{"formula": "monoclinic zirconium dioxide", "case": "Ba atom occupying a Zr lattice site, energetically preferred configuration in each charge state", "xc": "DFT-HSE06", "remark": "it may have changed its form; not checked against measurements", "change in defect formation energy at -2% biaxial strain in the (001) plane for charge state -2, with the Fermi level at the VBM [meV]": 783}
{"formula": "beta-silicon nitride", "case": "Si-on-N antisite defect paired with an O atom occupying a N lattice site, energetically preferred configuration in each charge state", "xc": "DFT-HSE06", "remark": "it may have changed its form; not checked against measurements", "change in defect formation energy at -2% biaxial strain in the (001) plane for charge state -2, with the Fermi level at the VBM [meV]": 695}
{"formula": "baddeleyite-type hafnia", "case": "interstitial H atom paired with a N atom occupying an O lattice site, energetically preferred configuration in each charge state", "xc": "DFT-HSE06", "remark": "the pair may not be bound; it may have changed its form; not checked against measurements", "change in defect formation energy at -2% biaxial strain in the (001) plane for charge state -2, with the Fermi level at the VBM [meV]": 321}
{"formula": "4H-SiC", "sg": "P63mc", "case": "B on C's site next to interstitial F, in its lowest form at each charge", "xc": "DFT-HSE06", "remark": "it may have changed its form; a charge isn't stable at this strain; not checked against measurements", "change in defect formation energy at -2% biaxial strain in the (001) plane for charge state +2, with the Fermi level at the VBM [meV]": 942}